DFT results

When perovskite SrZrO3 with 1 Mg and 1 W both substituting for Zr per 8 formula units (lowest arrangement found, stress-free, space group P-1) is calculated with r2SCAN+rVV10 (remark: not checked against measurements), the O-projected weight of the valence band edge is 0.93, the Sr-projected weight of the valence band edge is 0.05, the W-projected weight of the conduction band edge is 0.62, the O-projected weight of the conduction band edge is 0.20 and the Zr-projected weight of the conduction band edge is 0.17.

We ran r2SCAN+rVV10 on a perovskite CaTiO3 supercell of 8 formula units with 1 Ti replaced by Zn and 1 O removed (lowest arrangement found, stress-free, space group P1) (remark: not checked against measurements) and found that its O-projected weight of the valence band edge is 0.72, its Zn-projected weight of the valence band edge is 0.23 and its Ti-projected weight of the conduction band edge is 0.95.

We ran r2SCAN+rVV10 on a (001)-stacked superlattice of MgO and ZnO, both in the sodium chloride structure (3 and 1 cation planes in turn, stress-free, space group P4/mmm) (remark: not checked against measurements) and found that its O-projected weight of the valence band edge is 0.67, its Zn-projected weight of the valence band edge is 0.33, its O-projected weight of the conduction band edge is 0.43, its Zn-projected weight of the conduction band edge is 0.43 and its Mg-projected weight of the conduction band edge is 0.14.